PET-OMat-S (machine-learned potential) run on Sc2Cu2Ga [P4/mbm], uniaxial strain ∥ [110]: +1.2% finished: total energy per atom referenced to zero strain = 0.684 meV/atom, axial stress under uniaxial loading (tensile positive) = 1.105 GPa
PBEsol run on BaMnOsO6 [P312], -4.5% biaxial (0001) strain at constant perpendicular cell length (remark: doubtful) finished: total energy per atom referenced to zero strain = 63.43 meV/atom, direction-averaged in-plane stress σ_ip (positive for tension) = -16.73 GPa
PET-OMAD-S (machine-learned potential) run on K2N2Cl [C2/m], +2.25% uniaxial deformation along [100], cell otherwise fixed finished: total energy per atom referenced to zero strain = 1.122 meV/atom, axial stress under uniaxial loading (tensile positive) = 0.680 GPa
SevenNet-0 (machine-learned potential) run on In3Al2N2As3 [R3m], biaxially strained by +1.2% in the (0001) plane finished: total energy per atom referenced to zero strain = 2.236 meV/atom, direction-averaged in-plane stress σ_ip (positive for tension) = 1.391 GPa
r2SCAN run on Lu3ScGe4 [Cm], +2% biaxial (010) strain at constant perpendicular cell length (remark: doubtful) finished: total energy per atom referenced to zero strain = 11.21 meV/atom
r2SCAN+rVV10 run on Mo4Te7Se [Cm], -3.6% biaxial strain in the (100) plane, other dimensions held finished: total energy per atom referenced to zero strain = 37.46 meV/atom, direction-averaged in-plane stress σ_ip (positive for tension) = -6.984 GPa
LDA run on Fe2Si [P-3m1], biaxially strained by -0.5% in the (0001) plane finished: total energy per atom referenced to zero strain = 0.943 meV/atom, direction-averaged in-plane stress σ_ip (positive for tension) = -2.913 GPa
PET-OMAD-S (machine-learned potential) run on InVO4 [I41/a], sheared by +3% between the [100] and [001] axes finished: total energy per atom referenced to zero strain = 0.839 meV/atom, shear stress component = 0.850 GPa